[r2SCAN+rVV10] a free-standing (010) film of 6 cation layers cut from polar orthorhombic (Pca21) ZrO2, polar axis c, with 1 × (O added as a peroxide) on each face per 27 Å² cell (remark: not checked against measurements): effective coordination number in cation layer 1 (counted from the surface, mean of both faces) = 6.0, effective coordination number in cation layer 2 (counted from the surface, mean of both faces) = 6.1, effective coordination number in cation layer 3 (counted from the surface, mean of both faces) = 6.7
[r2SCAN+rVV10] substrate-free HfO2 film 8 cation layers thick, cut parallel to the (101) plane of the non-polar Pbcn crystal, indexed on a 4.9 × 5.7 × 5.2 Å cell, bare (remark: not checked against measurements): effective coordination number in cation layer 1 (counted from the surface, mean of both faces) = 5.1, effective coordination number in cation layer 2 (counted from the surface, mean of both faces) = 5.4, effective coordination number in cation layer 3 (counted from the surface, mean of both faces) = 5.7, effective coordination number in cation layer 4 (counted from the surface, mean of both faces) = 5.9